Simulation summary

r2SCAN gives the (010) surface of KNO2 (P21/c) (14.3 Å film) an E_surf of 0.24 J/m^2.

PET-OMat-S+D3(BJ) (machine-learned potential) gives a (100) slab of orthorhombic AgInSe₂ (Pna2₁) (14.6 Å thick) an E_surf of 0.42 J/m^2.

PBEsol gives the (100) surface of Pt4Cu3Sn (I4/mmm) (8.0 Å film) an E_surf of 1.88 J/m^2.

LDA gives a (100) slab of orthorhombic YGe₃ (Cmcm) (10.0 Å thick) (remark: doubtful: it includes the strain energy of another functional's geometry) an E_surf of 1.42 J/m^2.

SevenNet-0 (machine-learned potential) gives a (100) slab of monoclinic Sc₅NO₅ (C2/m) (4.7 Å thick) an E_surf of 2.03 J/m^2.

r2SCAN+SOC gives a (001) slab of monoclinic PtCuZn₃ (C2/c) (8.7 Å thick) (remark: doubtful: it includes the strain energy of another functional's geometry) an E_surf of 1.15 J/m^2.

HISS predicts that a (110) slab of tetragonal Au₅Zn₄Al (P4/mmm) (6.7 Å thick) (remark: doubtful: it includes the strain energy of another functional's geometry) has an E_surf of 0.84 J/m^2.

LDA predicts that a (001) slab of cubic Co₄AgSe₈ (F4̄3m) (14.9 Å thick) (remark: doubtful: it includes the strain energy of another functional's geometry) has an E_surf of 0.51 J/m^2.

r2SCAN predicts that a (112̄0) slab of hexagonal Zr₄InSiC₂ (P6̄m2) (6.6 Å thick) has an E_surf of 1.92 J/m^2.

MEAM (force field) predicts that the (10-11) surface of Co3Cu2 (R-3m) (6.4 Å film) has an E_surf of 1.78 J/m^2.

HSE06 gives a (110) slab of tetragonal FePt₂Zn (P4/mmm) (9.8 Å thick) (remark: doubtful: it includes the strain energy of another functional's geometry) an E_surf of 1.85 J/m^2.

PET-MAD-S 1.6 (machine-learned potential) gives a (112̄0) slab of hexagonal ZrIrAs (P6̄m2) (4.3 Å thick) an E_surf of 1.54 J/m^2.

PET-OMAD-S (machine-learned potential) predicts that a (100) slab of tetragonal TaWAu (P4/nmm) (8.2 Å thick) has an E_surf of 2.74 J/m^2.

HISS gives a (112̄0) slab of rhombohedral Ta₂RuNiSi₂ (R3m) (4.1 Å thick) (remark: doubtful: it includes the strain energy of another functional's geometry) an E_surf of 2.64 J/m^2.

PBEsol gives a (100) slab of tetragonal YZn₂Ga₂ (I4/mmm) (8.1 Å thick) (remark: doubtful: the cells may differ in a second way, such as a distortion that only some of them made, so their differences needn't come from the stated change) an E_surf of 1.16 J/m^2.

r2SCAN gives a (100) slab of tetragonal YScGa (P4/nmm) (8.5 Å thick) an E_surf of 1.23 J/m^2.

PET-OMAD-S (machine-learned potential) gives a (110) slab of orthorhombic TlPS₃ (Immm) (5.1 Å thick) an E_surf of 0.06 J/m^2.

PBEsol gives a (110) slab of tetragonal Nb₃In (P4/mmm) (4.8 Å thick) an E_surf of 1.88 J/m^2.

PBEsol predicts that a (001) slab of monoclinic Au₃CuIn (P2₁/c) (12.5 Å thick) has an E_surf of 1.06 J/m^2.

optB86b-vdW gives a (001) slab of monoclinic Ba₂In₂O₅ (C2/m) (5.9 Å thick) (remark: doubtful: it includes the strain energy of another functional's geometry) an E_surf of 1.29 J/m^2.

HISS predicts that a (110) slab of cubic Co₃Al (Fm3̄m) (7.9 Å thick) (remark: doubtful: it includes the strain energy of another functional's geometry) has an E_surf of 1.68 J/m^2.

PBEsol gives a (112̄0) slab of hexagonal ScPdSi (P6̄m2) (8.4 Å thick) an E_surf of 1.88 J/m^2.

r2SCAN gives a (101̄1) slab of AlB2-type TaB₂ (12.4 Å thick) an E_surf of 1.52 J/m^2.

PBEsol gives the (10-11) surface of Yb5Si3 (P63/mcm) (4.8 Å film) an E_surf of 0.96 J/m^2.

PET-OMat-S (machine-learned potential) predicts that a (001) slab of orthorhombic Ti₂NbCo₃ (Imma) (17.6 Å thick) has an E_surf of 2.07 J/m^2.

HSE06 gives the (001) surface of TaVB3 (Cmcm) (6.1 Å film) (remark: doubtful: it includes the strain energy of another functional's geometry) an E_surf of 3.44 J/m^2.

PET-MAD-S 1.6 (machine-learned potential) predicts that a (112̄0) slab of rhombohedral PbSnPo₂ (R3̄m) (4.6 Å thick) has an E_surf of 0.17 J/m^2.

HSE06 predicts that the (110) surface of FeB-type TiSi (Pnma) (4.7 Å film) (remark: doubtful: it includes the strain energy of another functional's geometry) has an E_surf of 1.95 J/m^2.

r2SCAN+rVV10 predicts that the (010) surface of ScAlO3 (P21/m) (11.3 Å film) has an E_surf of 1.82 J/m^2.

r2SCAN predicts that a (110) slab of tetragonal Sc₃Ir₂Cu (P4/mmm) (8.9 Å thick) has an E_surf of 1.68 J/m^2.

PBEsol predicts that a (100) slab of tetragonal MnGaGe (I4/mmm) (7.8 Å thick) has an E_surf of 1.42 J/m^2.

LDA gives a (100) slab of tetragonal Ni₂CuAl (I4̄m2) (7.1 Å thick) (remark: doubtful: it includes the strain energy of another functional's geometry) an E_surf of 2.42 J/m^2.